Computed values

rhombohedral TlPb₄Sb₃O₁₃ [R3m] by HSE => calculated band gap 2.32 eV
orthorhombic Y₃NiSn₇ [Amm2] by r²SCAN => calculated band gap 0.00 eV
trigonal Sc₂HfCo₃ [P3̄m1] by r²SCAN => calculated band gap 0.00 eV
monoclinic Ba₅PdAg [P2₁/m] by r²SCAN => calculated band gap 0.00 eV
KCmSiSe4 [P21] by HSE => calculated band gap 3.07 eV
PrTeCl [P4/nmm] by GW (G0W0@r²SCAN) (remark: 4f levels left out) => calculated band gap 1.57 eV
tetragonal ZrNb₂Ga₂ [P4/mbm] by r²SCAN => calculated band gap 0.00 eV
monoclinic C₁₁H₁₆NO₅P [P2₁] by HSE => calculated band gap 5.17 eV
trigonal BaPdMoO₆ [P312] by r²SCAN => calculated band gap 1.68 eV
rhombohedral K₂RhTe₃O₁₂ [R3̄m] by HSE => calculated band gap 1.69 eV
orthorhombic Rb₂NaTiCl₆ [Immm] by HSE => calculated band gap 2.56 eV
tetragonal SrEuAg₂Te₂F₂ [P4mm] by HSE => calculated band gap 2.05 eV
monoclinic Ca₃Au₄Ge₂ [C2/m] by r²SCAN => calculated band gap 0.00 eV
cubic Ba₂NbWO₆ [Fm3̄m] by HSE => calculated band gap 0.35 eV
tetragonal In₃Ga [P4/mmm] by r²SCAN => calculated band gap 0.00 eV
monoclinic Ca₂ScPaN₄ [P2/m] by HSE => calculated band gap 2.06 eV